r2SCAN+rVV10 gives Sn4As2Se (space group R-3m) an enthalpy of formation of -0.17 eV atom⁻¹.
HSE06 gives AgZn2GaO4 (space group I-42m) an enthalpy of formation of -1.35 eV atom⁻¹.
r2SCAN+D4 predicts that KLa3NiPtTe3 (space group R-3m) has an enthalpy of formation of -1.40 eV atom⁻¹.
r²SCAN predicts that BiAsO3 (space group P21/c) has an enthalpy of formation of -1.31 eV atom⁻¹.